Q: What does PBEsol give for Pb substituting for In in a sheet of InTe (5.56% Pb) (remark: doubtful: the k-mesh, or the interpolation on it, may be too coarse)?
A: The work function is 4.50 eV.

Q: What does PBE give for a (100)-oriented surface of monoclinic Mg4PdZn [C2/m] (20.2 Å film)?
A: The work function is 3.21 eV.